Simulation summary

r2SCAN on HSE06 geometries run on polar orthorhombic hafnium oxide (#29), Y at the Hf position complexed with Y at the Hf position, charge -1, spin 1/2, about C1 symmetry, nucleus: Hf with 7 O at 2.05 to 2.21 Å, 2.15 Å from the atom with the most spin (remark: this charge is never the stable one; the electron may be partly the host's own; the isotropic part lacks core polarization) finished: A_iso(¹⁷⁷Hf) = -19.3 MHz, ¹⁷⁷Hf anisotropic hyperfine parameter b (A∥ = a + 2b) = 0.57 MHz
transition-state theory with Eckart tunneling on ωB97M-V//ωB97X-D3(BJ) run on metathesis reaction SiHBr3 + BH3 → SiH2Br2 + BH2Br in the gas phase (remark: not checked against measurements) finished: log10 of the bimolecular rate constant in cm³/(molecule·s) at 100 °C (high-pressure limit) = -20.7, log10 of the bimolecular rate constant in cm³/(molecule·s) at 200 °C (high-pressure limit) = -19.2, log10 of the bimolecular rate constant in cm³/(molecule·s) at 300 °C (high-pressure limit) = -18.1, log10 of the bimolecular rate constant in cm³/(molecule·s) at 400 °C (high-pressure limit) = -17.3